Computed values

Si(100)-(2×1), with one OH and one H on each dimer, and every OH on the same side of the row, surface Si atom (bonded to 3 Si, and to Si of the adsorbate; 1.5 Å below the adsorbate-free surface's top heavy atom) beside reacted Si2H6 (split into SiH3 (on Si) and H4OSi (with OH from the slab, with no bond to the surface)), coverage 0.85 per nm² | HSE06 ΔSCF on r²SCAN+rVV10 geometries (remark: its lab check passed, but had no case like this; other products may be lower) | Si 2p3/2 BE (vs. E_vac of the adsorbate-free surface, one-point calibration to experiment) 103.82 eV | Si 2p3/2 core-level shift with respect to the substrate line 0.14 eV